DFT results

Q: What does DFT-HSE06 give for calcite-type CO<sub>3</sub>Zn (6 GPa)?
A: The computed minimum direct band gap is 6.905 eV.

Q: What does DFT-r2SCAN give for CdS<sub>2</sub>Sn in C2/m (constrained to the PbSnS<sub>2</sub> lattice)?
A: The computed minimum direct band gap is 1.086 eV.

Task: estimate the DFT-HSE06 result for ScSnSbTe4 in R3m.
Answer: computed minimum direct band gap 0.667 eV

Task: estimate the QSGW result for TiOsTe in F-43m.
Answer: computed minimum direct band gap 1.096 eV

Task: estimate the DFT-HSE06 result for OZn in F-43m ((110) plane strained biaxially by +1.6%, remaining dimensions unchanged).
Answer: computed minimum direct band gap 2.119 eV
As measured, unstrained OZn (zinc blende, F-43m) has a band gap of 3.27 eV.

Task: estimate the DD-r²SCANH result for YGa3N4 in Pmm2 (on the lattice of InGa3N4).
Answer: computed minimum direct band gap 3.530 eV

Task: estimate the DD-RSH-CAM result for β-MoO<sub>4</sub>Zn ((100) in-plane biaxial strain of -4.5%).
Answer: computed minimum direct band gap 4.862 eV
Experimentally, unstrained MoO4Zn (wolframite, P2/c) has a band gap of 3.22 eV.

Task: estimate the GW (G₀W₀@HSE06) result for Mg4STe3 in R3m.
Answer: computed minimum direct band gap 3.453 eV